Formula & Space group & Theory & Conduction band edge spin splitting (r2SCAN+G0W0 with SOC) [eV] & G0W0 quasiparticle band gap including spin-orbit coupling (r2SCAN starting point) [eV] & Energy of the lowest unoccupied d level above the conduction band minimum (G0W0 on r2SCAN, with SOC) [eV] \\
\hline
Cd$_{2}$Mn$_{3}$O$_{8}$ & C2/m & spin-polarised G0W0@r2SCAN (with PBE+U's spin-orbit coupling added) & 0.04 & 2.84 & 0.00 \\
MnCrO$_{4}$ (manganese chromate) & Cmcm & spin-polarised G0W0@r2SCAN (with PBE+U's spin-orbit coupling added) & 0.33 & 1.40 & 0.00 \\